Calculated properties

At the r2SCAN on r2SCAN+rVV10 geometries level, a surface Ge atom (bonded to 3 Ge, and to Cl of the adsorbate; 0.6 Å below the adsorbate-free surface's top heavy atom) beside intact adsorbed BCl3 on bare Ge(100) p(2×2) surface with tilted dimers (coverage 0.78 per nm²) (remark: partly dissociated, with a bond stretched by over 18%; at best metastable, as a reacted form is lower) shows an initial-state Bader charge of Ge (no core hole) of 0.26 e and an atoms-in-molecules (AIM) charge on Ge with the core vacancy present and its charge counted of 0.03 e.